DFT results

| crystal | space group | case | method | remark | result |
|---|---|---|---|---|---|
| baddeleyite (zirconium oxide) | - | vanadium dopant on a Zr site, charge -2, spin 3/2, about C1 symmetry, nucleus: Zr with 7 O at 2.03 to 2.28 Å, 3.14 Å from the atom with the most spin | PBEsol on HSE06 geometries | - | spin-up minus spin-down electron count in the atom's Voronoi cell 0.019 electrons |
| elemental silicon-I | - | nearest-neighbor Au_Si–Mn_i pair, charge -1, spin 5/2, about C3v symmetry, nucleus: Si with 3 Si at 2.32 Å and 1 Au at 2.33 Å, 4.84 Å from the atom with the most spin | r2SCAN on HSE06 geometries | sensitive to the k-mesh | spin-up minus spin-down electron count in the atom's Voronoi cell -0.011 electrons |
| 4H-carborundum | No. 186 | nearest-neighbor S_C–Ti_Si pair, 4H polytype, charge +1, spin 1/2, on the quasi-cubic site of C and the quasi-cubic site of Si, about Cs symmetry, nucleus: Si with 4 C at 1.84 to 1.94 Å, 2.7 Å from the atom with the most spin, mean of 2 alike | DD-PBE0 on HSE06 geometries | not fully relaxed | spin-up minus spin-down electron count in the atom's Voronoi cell 0.020 electrons |
| orthorhombic disilicon dinitride oxide | No. 36 | Cr_Si, charge -2, spin 2, about C1 symmetry, nucleus: Si with 1 O at 1.65 Å and 3 N at 1.65 to 1.76 Å, 3.03 Å from the atom with the most spin | PBEsol on HSE06 geometries | - | spin-up minus spin-down electron count in the atom's Voronoi cell 0.019 electrons |
| monoclinic HfO2 | P21/c | F on O's site next to Sc on Hf's site, charge -1, spin 1/2, on the O site with 3 Hf at a mean 2.08 Å, about C1 symmetry, nucleus: Hf with 7 O at 2.07 to 2.24 Å, 3.22 Å from the atom with the most spin | DD-PBE0 on HSE06 geometries | - | spin-up minus spin-down electron count in the atom's Voronoi cell 0.158 electrons |
| wurtzite aluminium nitride | No. 186 | Sb_N, charge -1, spin 1/2, about Cs symmetry, nucleus: Sb with 4 Al at 2.36 to 2.41 Å, part of the defect, 2.41 Å from the atom with the most spin | DD-PBE0 on HSE06 geometries | - | spin-up minus spin-down electron count in the atom's Voronoi cell 0.000 electrons |
| hafnium zirconate | No. 7 | nearest-neighbor F_O–Sc_Hf pair, polar orthorhombic phase, Hf and Zr in alternate (001) planes, charge -1, spin 1/2, on the O site with 2 Hf and 1 Zr at a mean 2.11 Å, about C1 symmetry, nucleus: Sc with 6 O at 2.11 to 2.34 Å and 1 F at 2.13 Å, part of the defect, 3.97 Å from the atom with the most spin | DD-PBE0 on HSE06 geometries | - | spin-up minus spin-down electron count in the atom's Voronoi cell 0.002 electrons |
| α-quartz SiO2 | P3221 | Hg on Si's site, charge -1, spin 1/2, about C2 symmetry, nucleus: Si with 4 O at 1.59 to 1.63 Å, 3.21 Å from the atom with the most spin, mean of 2 alike | PBEsol on HSE06 geometries | - | spin-up minus spin-down electron count in the atom's Voronoi cell 0.002 electrons |
| β-trisilicon tetranitride | No. 176 | nearest-neighbor C_Si–Hf_Si pair, charge +1, spin 1/2, about C1 symmetry, nucleus: C with 3 N at 1.34 to 1.39 Å, part of the defect, 2.67 Å from the atom with the most spin | r2SCAN on HSE06 geometries | - | spin-up minus spin-down electron count in the atom's Voronoi cell 0.000 electrons |
| zincblende SiGe | - | S_Si, an ordered alloy, charge +1, spin 1/2, about Td symmetry, nucleus: Ge with 4 Si at 2.40 Å, 7.75 Å from the atom with the most spin, mean of 12 alike | HSE06 | - | spin-up minus spin-down electron count in the atom's Voronoi cell 0.003 electrons; l = 0 projected spin population in the atom's PAW sphere 0.001 electrons; site-projected net spin of p character (PAW sphere) 0.001 electrons |
| rutile SnO2 | P42/mnm | Ca on Sn's site, charge 0, spin 1, about C2v symmetry, nucleus: Sn with 6 O at 2.00 to 2.09 Å, 3.67 Å from the atom with the most spin, mean of 4 alike | r2SCAN on HSE06 geometries | - | spin-up minus spin-down electron count in the atom's Voronoi cell -0.001 electrons |
| zincblende gallium monophosphide | - | Nb_Ga, charge +1, spin 1/2, about D2d symmetry, nucleus: P with 3 Ga at 2.39 to 2.41 Å and 1 Nb at 2.42 Å, 2.42 Å from the atom with the most spin, mean of 4 alike | HSE06 | - | spin-up minus spin-down electron count in the atom's Voronoi cell 0.005 electrons; l = 0 projected spin population in the atom's PAW sphere -0.003 electrons; site-projected net spin of p character (PAW sphere) -0.019 electrons; d-orbital spin population in the atom's PAW sphere 0.008 electrons |
| zincblende gallium monoarsenide | - | nearest-neighbor N_As–Sn_Ga pair, charge 0, spin 1/2, about C3v symmetry, nucleus: Ga with 4 As at 2.46 Å, 10.39 Å from the atom with the most spin, mean of 3 alike | r2SCAN on HSE06 geometries | a mean over unlike nuclei or directions | spin-up minus spin-down electron count in the atom's Voronoi cell 0.007 electrons |
| wurtzite zinc monoxide | - | nearest-neighbor Ag_Zn–N_O pair, charge +1, spin 1/2, about Cs symmetry, nucleus: Ag with 1 N at 2.12 Å, 2 O at 2.32 to 2.33 Å and 1 Zn at 2.71 Å, part of the defect, 2.12 Å from the atom with the most spin | HSE06 | this charge is never the stable one; the ground state is unsure | spin-up minus spin-down electron count in the atom's Voronoi cell -0.043 electrons; l = 0 projected spin population in the atom's PAW sphere -0.023 electrons; site-projected net spin of p character (PAW sphere) -0.005 electrons; d-orbital spin population in the atom's PAW sphere 0.072 electrons; f-orbital spin population in the atom's PAW sphere 0.001 electrons |
| hafnon (hafnium(IV) silicate) | - | nearest-neighbor B_Si–V_O pair, charge +2, spin 1/2, about Cs symmetry, nucleus: Hf with 7 O at 2.08 to 2.25 Å, 2.25 Å from the atom with the most spin | DD-PBE0 on HSE06 geometries | - | spin-up minus spin-down electron count in the atom's Voronoi cell -0.011 electrons |
| α-Al2O3 | R-3c | Pt on Al's site, charge -1, spin 1, about C3 symmetry, nucleus: Pt with 6 O at 2.09 to 2.22 Å, part of the defect and with the most spin | PBEsol on HSE06 geometries | - | spin-up minus spin-down electron count in the atom's Voronoi cell 1.258 electrons |
| diamond-cubic germanium | No. 227 | Zn_i, at the measured lattice, charge +1, spin 1/2, about Td symmetry, nucleus: Ge with 4 Ge at 2.44 to 2.45 Å, 5.02 Å from the atom with the most spin, mean of 4 alike | HSE06 | probably depends on the cell's size | spin-up minus spin-down electron count in the atom's Voronoi cell 0.055 electrons; l = 0 projected spin population in the atom's PAW sphere 0.009 electrons; site-projected net spin of p character (PAW sphere) 0.028 electrons |
| hexagonal La2O3 | P-3m1 | Si on La's site next to interstitial H, charge +1, spin 1/2, about C1 symmetry, nucleus: La with 7 O at 2.34 to 2.80 Å, 3.85 Å from the atom with the most spin | r2SCAN on HSE06 geometries | this charge is never the stable one; probably depends on the cell's size | spin-up minus spin-down electron count in the atom's Voronoi cell 0.007 electrons |
| cubic Y2O3 | Ia-3 | Zr on Y's site next to Zr on Y's site, charge -1, spin 1/2, on the Y site with 6 O at a mean 2.28 Å and the Y site with 6 O at a mean 2.28 Å, about C1 symmetry, nucleus: Y with 6 O at 2.25 to 2.36 Å, 3.76 Å from the atom with the most spin | HSE06 | - | spin-up minus spin-down electron count in the atom's Voronoi cell 0.062 electrons; l = 0 projected spin population in the atom's PAW sphere 0.001 electrons; site-projected net spin of p character (PAW sphere) 0.009 electrons; d-orbital spin population in the atom's PAW sphere 0.030 electrons; f-orbital spin population in the atom's PAW sphere 0.003 electrons |